DFT results

According to r2SCAN, a Ga atom (bonded to 4 O; 3.74 Å from the defect) at an O vacancy holding two H (charge +2; as one H on metal and a hydroxyl; the missing O was bonded to 1 In, 1 Ga and 1 Zn; nearest metals Ga at 1.8 Å, In at 2.1 Å, Zn at 2.6 Å, Ga at 3.1 Å and Zn at 3.8 Å) in low-density amorphous InGaZnO4 (4.75 g/cm³) (remark: not checked against measurements; a learned potential made the glass; without the cell's charged background, about 0.2 eV higher per unit of positive charge; with the core hole its sign may differ) has an initial-state contribution to the Ga 1s binding energy shift from the average over Ga atoms in the defect-free film of -0.71 eV and an initial-state Ga 1s core-level shift (CLS) from the same atom's binding energy in the pristine structure of -0.01 eV.